MgCd3STe3 (R3m), neutral Mg vacancy, 32-atom cell, from the pure elements by r2SCAN (remark: doubtful) -> E_f 3.9 eV
double perovskite RuLa2LiO6, neutral La-on-Ru antisite defect (La_Ru), 40-atom cell, from the pure elements by r2SCAN+rVV10 (remark: not the ground state) -> E_f 0.9 eV